Computed values

With a mean-field microkinetic model on r2SCAN+rVV10//rev-vdW-DF2 (worse than guessing on published processes), we obtain for thermal ALD of TaN on N-terminated ε-TaN(10-11) from Ta(CH3)3Cl2, then NH3, then H2 (doses: 10 Pa for 2 s then 100 Pa for 10 s then 100 Pa for 10 s, with 5 s purges) (remark: this model missed its lab check; the model lacks some of a nitride's states, so a lack of growth may be false; growth from the precursor alone may be false; the model has no sink for the precursor's carbon, so any that stays limits growth; self-limited growth, off the film's composition) a net growth per cycle (GPC) of N at 300 °C of 1.4 atoms/nm² and a net growth per cycle (GPC) of Ta at 300 °C of 0.97 atoms/nm².